Crystal  Space group  Case  Functional  Remark  Result
Sc3NbBe4Si4  No. 164  spin-orbit: if heavy  phonons alone in r²SCAN, at 300 K  -  resistivity due to phonon scattering at 300 K, calculated with the r2SCAN functional and any correction for spin-orbit interaction 29.07 μΩ-cm; r2SCAN electron mean free path at 300 K, including any spin-orbit correction 7.5 nm
Nb2C  P-3m1  spin-orbit: if heavy  phonons alone in r²SCAN, at 300 K  -  resistivity due to phonon scattering at 300 K, calculated with the r2SCAN functional and any correction for spin-orbit interaction 23.55 μΩ-cm; r2SCAN electron mean free path at 300 K, including any spin-orbit correction 12.6 nm
TiP-type HfAs  -  spin-orbit: if heavy  the Boltzmann equation for a metal (on r²SCAN's electron-phonon coupling, with PBEsol's spin-orbit correction)  -  resistivity due to phonon scattering at 300 K, calculated with the r2SCAN functional and any correction for spin-orbit interaction 46.92 μΩ-cm; minimum over directions of the phonon-limited resistivity ρ at 300 K (r2SCAN, with SOC correction if any) 39.80 μΩ-cm; maximum-to-minimum directional resistivity ratio from r2SCAN with any spin-orbit coupling correction 1.84; r2SCAN electron mean free path at 300 K, including any spin-orbit correction 7.6 nm; Drude transport lifetime τtr at T = 300 K 14.9 fs; 300 K resistivity of 8-nm-wide square nanowires from r2SCAN, corrected for spin-orbit interaction where applicable 64.9 μΩ-cm
TiCu4Si  No. 63  spin-orbit: if heavy  phonons alone in r²SCAN, at 300 K  -  resistivity due to phonon scattering at 300 K, calculated with the r2SCAN functional and any correction for spin-orbit interaction 11.08 μΩ-cm; r2SCAN electron mean free path at 300 K, including any spin-orbit correction 13.5 nm
Ta3Mo4Re  No. 123  spin-orbit: if heavy  the Boltzmann equation for a metal (on r²SCAN's electron-phonon coupling, with PBEsol's spin-orbit correction)  -  resistivity due to phonon scattering at 300 K, calculated with the r2SCAN functional and any correction for spin-orbit interaction 5.64 μΩ-cm; minimum over directions of the phonon-limited resistivity ρ at 300 K (r2SCAN, with SOC correction if any) 4.91 μΩ-cm; maximum-to-minimum directional resistivity ratio from r2SCAN with any spin-orbit coupling correction 1.64; electron MFP at 300 K 23.7 nm; Drude relaxation time at 300 K (r2SCAN, with any spin-orbit correction) 26.5 fs; 300 K resistivity of 8-nm-wide square nanowires from r2SCAN, corrected for spin-orbit interaction where applicable 19.2 μΩ-cm
ScCoB2  No. 62  spin-orbit: if heavy  phonons alone in r²SCAN, at 300 K  -  resistivity due to phonon scattering at 300 K, calculated with the r2SCAN functional and any correction for spin-orbit interaction 56.22 μΩ-cm; r2SCAN electron mean free path at 300 K, including any spin-orbit correction 7.8 nm
Rb4O  No. 55  spin-orbit: if heavy  phonons alone in r²SCAN, at 300 K  relaxed again to a volume 8% larger than its try's  resistivity due to phonon scattering at 300 K, calculated with the r2SCAN functional and any correction for spin-orbit interaction 13.63 μΩ-cm; r2SCAN electron mean free path at 300 K, including any spin-orbit correction 34.3 nm
MgCoAl4  No. 51  spin-orbit: if heavy  phonons alone in r²SCAN, at 300 K  -  resistivity due to phonon scattering at 300 K, calculated with the r2SCAN functional and any correction for spin-orbit interaction 14.42 μΩ-cm; r2SCAN electron mean free path at 300 K, including any spin-orbit correction 16.0 nm
Mo5P4Te2  No. 160  spin-orbit: if heavy  the Boltzmann equation for a metal (on r²SCAN's electron-phonon coupling, with PBEsol's spin-orbit correction)  -  resistivity due to phonon scattering at 300 K, calculated with the r2SCAN functional and any correction for spin-orbit interaction 28.44 μΩ-cm; smallest principal value of the phonon-limited resistivity tensor at 300 K 18.98 μΩ-cm; ratio of the resistivity along the least conductive direction to that along the most conductive 492.75; r2SCAN electron mean free path at 300 K, including any spin-orbit correction 9.1 nm; Drude relaxation time at 300 K (r2SCAN, with any spin-orbit correction) 18.0 fs; 300 K resistivity of 8-nm-wide square nanowires from r2SCAN, corrected for spin-orbit interaction where applicable 30.5 μΩ-cm
NiGa  No. 191  spin-orbit: if heavy  phonons alone in r²SCAN, at 300 K  -  resistivity due to phonon scattering at 300 K, calculated with the r2SCAN functional and any correction for spin-orbit interaction 6.97 μΩ-cm; r2SCAN electron mean free path at 300 K, including any spin-orbit correction 17.1 nm
ZrN  No. 194  spin-orbit: if heavy  phonons alone in r²SCAN, at 300 K  -  resistivity due to phonon scattering at 300 K, calculated with the r2SCAN functional and any correction for spin-orbit interaction 31.17 μΩ-cm; r2SCAN electron mean free path at 300 K, including any spin-orbit correction 17.4 nm
Zr2BS MAX phase  -  spin-orbit: if heavy  phonons alone in r²SCAN, at 300 K  -  resistivity due to phonon scattering at 300 K, calculated with the r2SCAN functional and any correction for spin-orbit interaction 27.69 μΩ-cm; r2SCAN electron mean free path at 300 K, including any spin-orbit correction 5.9 nm
NaPtIr2O6  No. 65  spin-orbit: if heavy  the Boltzmann equation for a metal (on r²SCAN's electron-phonon coupling, with PBEsol's spin-orbit correction)  -  resistivity due to phonon scattering at 300 K, calculated with the r2SCAN functional and any correction for spin-orbit interaction 66.66 μΩ-cm; minimum over directions of the phonon-limited resistivity ρ at 300 K (r2SCAN, with SOC correction if any) 32.06 μΩ-cm; maximum-to-minimum directional resistivity ratio from r2SCAN with any spin-orbit coupling correction 8.91; r2SCAN electron mean free path at 300 K, including any spin-orbit correction 5.4 nm; Drude relaxation time at 300 K (r2SCAN, with any spin-orbit correction) 19.2 fs; 300 K resistivity of 8-nm-wide square nanowires from r2SCAN, corrected for spin-orbit interaction where applicable 49.8 μΩ-cm
ordered ZrAs0.25P0.75  No. 187  spin-orbit: if heavy  phonons alone in r²SCAN, at 300 K  -  resistivity due to phonon scattering at 300 K, calculated with the r2SCAN functional and any correction for spin-orbit interaction 29.02 μΩ-cm; r2SCAN electron mean free path at 300 K, including any spin-orbit correction 10.3 nm
PtTe  No. 186  spin-orbit: if heavy  the Boltzmann equation for a metal (on r²SCAN's electron-phonon coupling, with PBEsol's spin-orbit correction)  -  resistivity due to phonon scattering at 300 K, calculated with the r2SCAN functional and any correction for spin-orbit interaction 28.42 μΩ-cm; smallest principal value of the phonon-limited resistivity tensor at 300 K 19.94 μΩ-cm; ratio of the resistivity along the least conductive direction to that along the most conductive 9.50; r2SCAN electron mean free path at 300 K, including any spin-orbit correction 5.8 nm; Drude relaxation time at 300 K (r2SCAN, with any spin-orbit correction) 10.0 fs; 300 K resistivity of 8-nm-wide square nanowires from r2SCAN, corrected for spin-orbit interaction where applicable 29.2 μΩ-cm
CaHf3B8  P6/mmm  spin-orbit: if heavy  the Boltzmann equation for a metal (on r²SCAN's electron-phonon coupling, with PBEsol's spin-orbit correction)  -  resistivity due to phonon scattering at 300 K, calculated with the r2SCAN functional and any correction for spin-orbit interaction 12.50 μΩ-cm; minimum over directions of the phonon-limited resistivity ρ at 300 K (r2SCAN, with SOC correction if any) 10.30 μΩ-cm; maximum-to-minimum directional resistivity ratio from r2SCAN with any spin-orbit coupling correction 2.11; r2SCAN electron mean free path at 300 K, including any spin-orbit correction 19.0 nm; Drude relaxation time at 300 K (r2SCAN, with any spin-orbit correction) 24.5 fs; 300 K resistivity of 8-nm-wide square nanowires from r2SCAN, corrected for spin-orbit interaction where applicable 27.5 μΩ-cm
Sc2SiBSe  P63/mmc  spin-orbit: if heavy  phonons alone in r²SCAN, at 300 K  -  resistivity due to phonon scattering at 300 K, calculated with the r2SCAN functional and any correction for spin-orbit interaction 23.06 μΩ-cm; r2SCAN electron mean free path at 300 K, including any spin-orbit correction 8.2 nm
Cs2Au5In8  No. 164  spin-orbit: if heavy  the Boltzmann equation for a metal (on r²SCAN's electron-phonon coupling, with PBEsol's spin-orbit correction)  -  resistivity due to phonon scattering at 300 K, calculated with the r2SCAN functional and any correction for spin-orbit interaction 37.79 μΩ-cm; smallest principal value of the phonon-limited resistivity tensor at 300 K 25.27 μΩ-cm; ratio of the resistivity along the least conductive direction to that along the most conductive 170.08; r2SCAN electron mean free path at 300 K, including any spin-orbit correction 8.6 nm; Drude relaxation time at 300 K (r2SCAN, with any spin-orbit correction) 10.5 fs; 300 K resistivity of 8-nm-wide square nanowires from r2SCAN, corrected for spin-orbit interaction where applicable 40.1 μΩ-cm
ScTi4N4  I4/m  spin-orbit: if heavy  phonons alone in r²SCAN, at 300 K  -  resistivity due to phonon scattering at 300 K, calculated with the r2SCAN functional and any correction for spin-orbit interaction 24.17 μΩ-cm; r2SCAN electron mean free path at 300 K, including any spin-orbit correction 7.9 nm
Pd2Au3  No. 63  spin-orbit: if heavy  the Boltzmann equation for a metal (on r²SCAN's electron-phonon coupling, with PBEsol's spin-orbit correction)  -  resistivity due to phonon scattering at 300 K, calculated with the r2SCAN functional and any correction for spin-orbit interaction 3.34 μΩ-cm; minimum over directions of the phonon-limited resistivity ρ at 300 K (r2SCAN, with SOC correction if any) 2.65 μΩ-cm; maximum-to-minimum directional resistivity ratio from r2SCAN with any spin-orbit coupling correction 1.66; r2SCAN electron mean free path at 300 K, including any spin-orbit correction 43.5 nm; Drude relaxation time at 300 K (r2SCAN, with any spin-orbit correction) 51.4 fs; 300 K resistivity of 8-nm-wide square nanowires from r2SCAN, corrected for spin-orbit interaction where applicable 20.8 μΩ-cm
Ru2ZnB  No. 187  spin-orbit: if heavy  phonons alone in r²SCAN, at 300 K  -  resistivity due to phonon scattering at 300 K, calculated with the r2SCAN functional and any correction for spin-orbit interaction 15.74 μΩ-cm; r2SCAN electron mean free path at 300 K, including any spin-orbit correction 5.8 nm
Ti4RuOs3  No. 229  spin-orbit: if heavy  the Boltzmann equation for a metal (on r²SCAN's electron-phonon coupling, with PBEsol's spin-orbit correction)  -  resistivity due to phonon scattering at 300 K, calculated with the r2SCAN functional and any correction for spin-orbit interaction 5.45 μΩ-cm; minimum over directions of the phonon-limited resistivity ρ at 300 K (r2SCAN, with SOC correction if any) 5.45 μΩ-cm; maximum-to-minimum directional resistivity ratio from r2SCAN with any spin-orbit coupling correction 1.00; r2SCAN electron mean free path at 300 K, including any spin-orbit correction 47.4 nm; Drude transport lifetime τtr at T = 300 K 56.2 fs; 300 K resistivity of 8-nm-wide square nanowires from r2SCAN, corrected for spin-orbit interaction where applicable 36.5 μΩ-cm
LuYGeAs  No. 160  spin-orbit: if heavy  the Boltzmann equation for a metal (on r²SCAN's electron-phonon coupling, with PBEsol's spin-orbit correction)  -  resistivity due to phonon scattering at 300 K, calculated with the r2SCAN functional and any correction for spin-orbit interaction 33.44 μΩ-cm; minimum over directions of the phonon-limited resistivity ρ at 300 K (r2SCAN, with SOC correction if any) 27.75 μΩ-cm; maximum-to-minimum directional resistivity ratio from r2SCAN with any spin-orbit coupling correction 2.04; r2SCAN electron mean free path at 300 K, including any spin-orbit correction 8.4 nm; Drude transport lifetime τtr at T = 300 K 8.5 fs; 300 K resistivity of 8-nm-wide square nanowires from r2SCAN, corrected for spin-orbit interaction where applicable 42.5 μΩ-cm
CsAu2In3  R-3m  spin-orbit: if heavy  the Boltzmann equation for a metal (on r²SCAN's electron-phonon coupling, with PBEsol's spin-orbit correction)  -  resistivity due to phonon scattering at 300 K, calculated with the r2SCAN functional and any correction for spin-orbit interaction 29.14 μΩ-cm; smallest principal value of the phonon-limited resistivity tensor at 300 K 19.53 μΩ-cm; ratio of the resistivity along the least conductive direction to that along the most conductive 96.71; r2SCAN electron mean free path at 300 K, including any spin-orbit correction 10.0 nm; Drude relaxation time at 300 K (r2SCAN, with any spin-orbit correction) 12.6 fs; 300 K resistivity of 8-nm-wide square nanowires from r2SCAN, corrected for spin-orbit interaction where applicable 35.6 μΩ-cm